Compound; Space group; System; Functional; Remark; Result; experiment
tetragonal Nb3Ga2; P4/mbm; -; LDA; -; density of states within about 0.2 eV of the Fermi level 0.419 states/eV per atom; -
trigonal BaSiCO; P3m1; -; LDA; -; "density of states within about 0.2 eV of the Fermi level 0.816 states/eV per atom; mean Fermi velocity 2.368 10⁵ m/s"; -
tetragonal Co4NiAl5; P4/m; -3.6% biaxial strain parallel to (001), zero out-of-plane strain; PW91; -; "density of states within about 0.2 eV of the Fermi level 0.536 states/eV per atom; spin polarisation near the Fermi level 21.27 %; largest spin moment on one atom 0.182 μB"; -
hexagonal PbSrIr2O6; P-6m2; -; PBEsol; -; density of states within about 0.2 eV of the Fermi level 0.463 states/eV per atom; -
tetragonal Pd2Si (palladium silicide); I4/mmm; -; RPBE; -; "density of states within about 0.2 eV of the Fermi level 0.441 states/eV per atom; mean Fermi velocity 7.030 10⁵ m/s"; -
NbZrC2; P4/nmm; -; PBE; doubtful; density of states within about 0.2 eV of the Fermi level 0.334 states/eV per atom; -
cubic MoCo2; Fd-3m; uniaxial strain ∥ [001]: +0.75%; BLYP; -; "density of states within about 0.2 eV of the Fermi level 1.665 states/eV per atom; spin polarisation near the Fermi level -19.66 %; largest spin moment on one atom 0.574 μB"; -
trigonal In2Ga2N3Sb; P3m1; -; LDA; -; density of states within about 0.2 eV of the Fermi level 0.167 states/eV per atom; -
D022 tantalum trialuminide; -; uniaxial strain ∥ [110]: +1%; PBEsol; -; "density of states within about 0.2 eV of the Fermi level 0.159 states/eV per atom; mean Fermi velocity 3.456 10⁵ m/s; energy relative to the unstrained cell 1.456 meV/atom; uniaxial stress, positive in tension 2.943 GPa"; -
tetragonal KLaNb2O6; P4/mmm; (100) plane strained biaxially by -0.5%; PBE; -; "density of states within about 0.2 eV of the Fermi level 0.285 states/eV per atom; energy relative to the unstrained cell 0.896 meV/atom; mean in-plane stress, positive in tension -1.990 GPa"; -
tetragonal Sn2CGe; P-4m2; 4 GPa; r2SCAN; -; density of states within about 0.2 eV of the Fermi level 0.085 states/eV per atom; -
trigonal Ba2HfZrTe6; P-3m1; 3 GPa; PBEsol; -; density of states within about 0.2 eV of the Fermi level 0.390 states/eV per atom; -
ZrPb3C4; Pm; at 3 GPa; PBE; -; density of states within about 0.2 eV of the Fermi level 0.258 states/eV per atom; -
monoclinic Ru5Cu2Al3; P2/m; 10 GPa; PBE; -; density of states within about 0.2 eV of the Fermi level 0.983 states/eV per atom; -
Rh; Fm-3m; -; PBEsol; -; "density of states within about 0.2 eV of the Fermi level 1.259 states/eV per atom; mean Fermi velocity 6.247 10⁵ m/s; melting point 2220 K"; melting point = 2236 K (temperature on IPTS-68 scale)
orthorhombic Al3NbC4; Cmmm; -; r2SCAN+rVV10; -; density of states within about 0.2 eV of the Fermi level 0.493 states/eV per atom; -
rhombohedral Sc2Ni2SnS; R3m; (0001) plane strained biaxially by -2%; PBEsol; doubtful; density of states within about 0.2 eV of the Fermi level 0.154 states/eV per atom; -
orthorhombic NiFe; Fmmm; uniaxial strain ∥ [100]: -1%; PBEsol; -; "density of states within about 0.2 eV of the Fermi level 0.883 states/eV per atom; spin polarisation near the Fermi level -45.52 %; largest spin moment on one atom 2.583 μB; energy relative to the unstrained cell 0.796 meV/atom; uniaxial stress, positive in tension -2.624 GPa"; unstrained Fe0.5Ni0.5 (alloy, Fm-3m): ordered moment = 2.54 μB (single crystal, for Fe, 300 K, disordered, neutron scattering)
orthorhombic NbMo; Cmmm; +3% biaxial strain parallel to (100), zero out-of-plane strain; PBEsol; -; "density of states within about 0.2 eV of the Fermi level 0.693 states/eV per atom; mean Fermi velocity 6.943 10⁵ m/s; energy relative to the unstrained cell 44.47 meV/atom; mean in-plane stress, positive in tension 14.22 GPa"; -
hexagonal InVP2Br2; P-6m2; -; LDA; -; density of states within about 0.2 eV of the Fermi level 0.535 states/eV per atom; -
trigonal Pb3Si5; P3m1; +4.5% [11-20]/[1-100] shear strain; LDA; -; "density of states within about 0.2 eV of the Fermi level 0.270 states/eV per atom; energy relative to the unstrained cell 4.168 meV/atom; shear stress 1.245 GPa"; -
IrCo3; P-6m2; +1% biaxial strain in the (0001) plane; LDA; -; "density of states within about 0.2 eV of the Fermi level 1.371 states/eV per atom; mean Fermi velocity 2.554 10⁵ m/s; spin polarisation near the Fermi level 7.01 %; largest spin moment on one atom 1.611 μB"; -
tetragonal Ti6GaAlC2; P4/mmm; constrained to the Sc6GaAlC2 lattice; PBEsol; -; density of states within about 0.2 eV of the Fermi level 0.845 states/eV per atom; -
Ge3C; P3m1; -; PBE; -; density of states within about 0.2 eV of the Fermi level 0.273 states/eV per atom; -
orthorhombic MgNiZn; Imma; 6 GPa; PBEsol; -; density of states within about 0.2 eV of the Fermi level 0.420 states/eV per atom; -
trigonal ReRu; P3m1; (0001) plane strained biaxially by +3%; RPBE; -; density of states within about 0.2 eV of the Fermi level 0.770 states/eV per atom; -
W2PtSe2Te4; P3m1; on the lattice of Cr2PtSe2Te4; rev-vdW-DF2; doubtful; density of states within about 0.2 eV of the Fermi level 0.390 states/eV per atom; -
NaTl-type LiZn; Fd-3m; -; r2SCAN; -; "density of states within about 0.2 eV of the Fermi level 0.294 states/eV per atom; mean Fermi velocity 10.64 10⁵ m/s"; -
purple plague (AuAl2); Fm-3m; -; optB88-vdW; -; "density of states within about 0.2 eV of the Fermi level 0.311 states/eV per atom; mean Fermi velocity 11.04 10⁵ m/s"; -
trigonal Ti2S2SeTe; P3m1; -; PBE; -; density of states within about 0.2 eV of the Fermi level 0.474 states/eV per atom; -
hexagonal Ru6Ge2Si; P-6; (0001) plane strained biaxially by +0.5%; LDA; -; "density of states within about 0.2 eV of the Fermi level 0.820 states/eV per atom; energy relative to the unstrained cell 0.893 meV/atom; mean in-plane stress, positive in tension 2.038 GPa"; -
AgIn; P4mm; started as P4mm; PBE; doubtful; density of states within about 0.2 eV of the Fermi level 0.359 states/eV per atom; -